Calculated properties

gas-phase dissociation FeCpH(CO) → FeCp(CO) + H by PBE0-D3(BJ)//ωB97X-D3(BJ) (remark: not checked against measurements) → 0 K bond dissociation energy 2.09 eV
Sb substituting for Si at the coincidence interface of tetragonal WSi2(110) with Si-terminated 3C-SiC(111), preferred site, area per solute 0.71 nm², surface cell ratio 4:9, relative rotation 0.2°, residual SiC strain -1.7% / -2.5% by r²SCAN (remark: an idealized interface, with no sites tried inside the SiC) → shortest Sb-Si distance from the solute 2.47 Å, shortest Sb-W distance from the solute 2.69 Å, shortest Sb-C distance from the solute 3.38 Å, atoms-in-molecules (AIM) charge of the Sb solute atom -0.23 e, local magnetic moment of the Sb solute from Hirshfeld analysis 0.00 Bohr magnetons, Sb solute Voronoi volume 16.6 Å3
wurtzite aluminum nitride, nitrogen-site oxygen complexed with an interstitial hydrogen atom, ground-state configuration in each charge state by DD-r2SCAN (remark: the pair may not be bound; not checked against measurements) → (2+/0) defect level above the top of the valence band 2.89 eV, pressure coefficient of the (+2/0) charge transition level with respect to the valence band edge -8 meV/GPa, pressure coefficient of E_C − ε(+2/0) 52 meV/GPa
palladium silicide (Pd₂Si) (P6̄2m), randomly distributed Si_Pd substitutional defects, defect-to-lattice-site ratio 5.8:100, corresponding to 9% of the palladium positions by r2SCAN on PBEsol geometries (remark: many defects may have changed form on relaxing; a cell changed shape, which a film might not allow) → estimated relative weight of Si states in the Fermi-level PDOS 21 %, estimated relative weight of Pd states in the Fermi-level PDOS 79 %
dissociation of MoO(NH₂)Cl₂* into MoOCl₂* and NH₂* on Mo/N-terminated β-Mo₂N(001) by harmonic transition-state theory on r2SCAN+rVV10//rev-vdW-DF2 (remark: the same calculation in rev-vdW-DF2 missed its lab check on barriers) → log10 of the rate constant of the forward reaction in s⁻¹ at 200 °C -0.4, log10 of the rate constant of the forward reaction in s⁻¹ at 300 °C 2.0, log10 of the rate constant of the forward reaction in s⁻¹ at 400 °C 3.7, log10 of the reverse rate constant in s⁻¹ at 300 °C, per site at unit coverages 8.9
the reaction Ru(CH2CHCHCH2)(PhEt)* → Ru(CH2CHCHCH2)* + PhEt* on Ru(0001) precovered with 3.8 NH per nm², 1.59 nm² cell, PhEt: ethylbenzene by r2SCAN+rVV10//rev-vdW-DF2 (remark: the same calculation in rev-vdW-DF2 missed its lab check on clean surfaces' barriers; the clean surface was searched harder than the layer; the top lies below the separated reactants or products) → coverage-induced shift of the transition-state energy from its clean-surface value, both relative to the gas phase 1.30 eV
monoclinic zirconium dioxide, interstitial hydrogen atom complexed with a native oxygen interstitial, charge -1, C1 symmetry, local vibrational mode: the 2nd highest of 3, a bend or wag of H across its bond to O by r²SCAN → kinetic energy distribution (KED) fraction for the H atom in the defect 0.94, kinetic energy distribution (KED) fraction for the O atom in the defect 0.03
(001)-oriented ferroelectric Hf₀.₅Zr₀.₅O₂ film (Pca2_1) sandwiched between short-circuited NbN(001) electrodes, 8 cation planes thick, ordered alloy, rock-salt NbN strained to fit the film, abrupt single-domain model, polarization counted from cubic fluorite, at the interface that the polarization points toward by r2SCAN+rVV10 (remark: not checked against measurements; the electrode is strained by up to 6.6%; the film became distorted at an interface) → distance between the film's outermost cation plane and the first electrode plane 2.47 Å, buckling of the interfacial electrode plane 0.42 Å, Bader charge per unit area of the electrode half nearer the interface -0.40 e/nm², mean Bader charge on the outermost oxygen atoms of the film -1.34 e, maximum protrusion of film oxygen beyond the film's outermost cations 0.55 Å